Computed values

formula	symmetry	system	functional	result
NbWSi4	-	(010)-cut slab, approximately 12 Å in thickness, {001}-oriented in the parent tetragonal frame, arsenic in place of the outermost silicon	DFT (PBE)	mean distance to the nearest neighbour 2.627 Å; height between the outermost atoms 10.93 Å; distance from a replaced site to the nearest atom of the rest of the film 2.650 Å
Mg5ZnO6(100)	C2/m	thickness t = 12.7 Å	RPBE	electron affinity 1.16 eV
MgZnSSe(11-20)	P3m1	thickness t = 6.1 Å	RPBE+D3	ionization energy 6.02 eV
hafnium(IV) oxide(001)	Pbca	thickness t = 5.0 Å	DFT (PBEsol)	surface energy 1.70 J/m²